DFT results

Calculations on the recoil ejection of AlF from the surface of reconstructed OH-terminated amorphous Al2O3 surface with 3.6 HF/nm² added (kick along the outward normal to the group AlF as a whole with ligands that it shared with its neighbours, which has 5 Al-O and 1 F-Al bonds to the surface and whose Al lies 3.63 Å below the highest atom, 1.11 nm² cell at 0 K) with r²SCAN (remark: a learned potential made the glass) yield a mean length of its Al-O bonds to the surface before the kick of 1.93 Å, a r(F–Al) of the bond to the substrate prior to the kick of 1.89 Å, a d(Al-F) within the group, prior to the kick of 1.83 Å, a total QTAIM charge of the group prior to recoil of 1.63 e, a q(Al) of the kicked atom (Bader partitioning, before recoil) of 2.52 e and a mean Bader charge on the bonded Al neighbors before the kick of 2.52 e.